antipolar orthorhombic (Pbca) Hf$_{0.5}$Zr$_{0.5}$O$_2$ co-doped with 9.38 cat.% Ga and 9.38 cat.% P (zero pressure, one Hf$_{13}$Zr$_{13}$Ga$_3$P$_3$O$_{64}$ SQS) was studied in HSE06 on r2SCAN+rVV10 geometries (remark: not checked against measurements), where its E − E$_{mono}$ equals 190.6 meV per formula unit.
antipolar orthorhombic (Pbca) ZrO$_2$ co-doped with 6.25 cat.% La and 6.25 cat.% V (zero pressure, one Zr$_{28}$La$_2$V$_2$O$_{64}$ SQS) was studied in DFT-PBEsol (remark: not checked against measurements), where its E − E$_{mono}$ equals 41.9 meV per formula unit.
Within DFT-PBEsol, Pr-doped tetragonal (P42/nmc) ZrO$_2$ with Pr on 18.8% of cation sites and compensating vacancies on 4.69% of O sites (zero pressure, one Zr$_{26}$Pr$_6$O$_{61}$ SQS) (remark: the same calculation in r2SCAN+rVV10 missed its lab check; the tetragonal cell is distorted, and is tetragonal only on average; nearer to cubic than to tetragonal) is found to have an E − E$_{mono}$ of -81.4 meV per formula unit.
Within DFT-PBEsol, tetragonal (P42/nmc) ZrO$_2$ co-doped with 6.25 at.% Si and 6.25 at.% Ti (cation basis) (zero pressure, one Zr$_{28}$Si$_2$Ti$_2$O$_{64}$ SQS) (remark: the same calculation in r2SCAN+rVV10 missed its lab check; the monoclinic phase is strongly distorted) is found to have an E − E$_{mono}$ of 7.0 meV per formula unit.